First-principles data

HSE06-D3(BJ)//r2SCAN+rVV10 gives the etch step (*O)SiF3 + FNO(g) → *ONO + SiF4(g) (FNO breaking the last Si-O back bond; once the site has reacted with 1 HF) on α-quartz SiO2(0001) with 9.7 geminal silanols per nm² (1.44 nm² cell) (remark: not checked against measurements; a better way to the gas may need less) a desorption energy of the gaseous product of 0.42 eV.